inverse spinel zinc orthostannate (Imma), (101)-oriented surface, a half-occupied layer of Zn termination above Zn and 4 O, from the bulk band edges by HSE => electron affinity 3.1 eV [expt.: Zn2SnO4 (Fd-3m): electron affinity 4.1 eV]
tetragonal Zr3SiO8 (I-42m), (001)-oriented surface, 2 O termination above 2 Zr, from the bulk band edges by HSE => electron affinity 3.1 eV
rhombohedral RbTmS2 (R-3m), (0001)-oriented surface, a half-occupied layer of Rb termination above S, from the bulk band edges by HSE (remark: The ionisation energy lies outside the usual range, so it may be wrong; 4f levels left out) => electron affinity -1.2 eV
tetragonal Nb9O21(PO4) (I-4), (100)-oriented surface, a half-occupied layer of O termination above NbO2, from the bulk band edges by r²SCAN => electron affinity 5.0 eV